Formula  Space group  System  Method  Remark  Fermi velocity averaged over the Fermi surface [×10⁵ m/s]
cubic Sr2Rh  Fm-3m  cell and coordinates from the r²SCAN meta-GGA  r2SCAN + SOC  the lattice has imaginary phonons at 295 K in one or more functionals  3.64
TlMo3Te3  P63/m  r2SCAN structure  DFT-HSE06  without dispersion, so weakly bound layers or chains may lie too far apart; its Fermi surface is small, so slight doping could change this greatly; this method found a gap on its coarse mesh, which may be false  8.37
orthorhombic LuRuB4  Pbam  r2SCAN-optimized geometry with lattice parameters c < a < b  LAK  -  5.10
B2 LuRh  -  cell and coordinates from the r²SCAN meta-GGA  DFT-HSE06  -  9.38
orthorhombic Y2Ni2Ga  Immm  relaxed using the r2SCAN functional, a the shortest axis and c the longest  DFT-PBEsol  -  4.28
YNiGa4  Cmcm  r2SCAN structure, axes a < c < b  DFT-r2SCAN  -  7.51
L12 Mg3In  Pm-3m  r2SCAN structure  DFT-r2SCAN  -  12.0
cubic ScRh3  Pm-3m  cell and coordinates from the r²SCAN meta-GGA  DFT-r2SCAN  -  5.44